DFT results

Crystal	Symmetry	Case	Theory	Remark	Theoretical bandgap narrowing [eV]	Valence-band offset relative to the perfect crystal (positive when the edge is higher) [eV]	CBM shift relative to the perfect crystal [eV]
germanium (Ge)	P6₃/mmc	(0001) lamella of four cubic-stacked layers, both faces together, repeated every 59 Å	HSE06 on r2SCAN geometries	not checked against measurements; a shift away from the gap comes only from the repetition	-0.031	-0.022	0.009
zinc sulfide (ZnS)	P6₃mc	(0001) I1 intrinsic stacking fault, repeated every 47 Å	HSE06 on r2SCAN geometries	a shift away from the gap comes only from the repetition	0.005	-0.001	-0.006
gallium arsenide (GaAs)	P6₃mc	(0001) I1 intrinsic stacking fault, repeated every 49 Å	r2SCAN meta-GGA	not checked against measurements; a shift away from the gap comes only from the repetition	0.000	-0.005	-0.005
boron arsenide (BAs)	F4̄3m	intrinsic-type stacking fault on the (111) plane, under 2% compressive biaxial strain in the plane, repeated every 47 Å	TASK on r2SCAN geometries	not checked against measurements; a shift away from the gap comes only from the repetition	0.001	0.045	0.044